Computed values

AgCuSe$_6$ (C2/m)
functional: r2SCAN-L
calculated E$_g$: 0.0 eV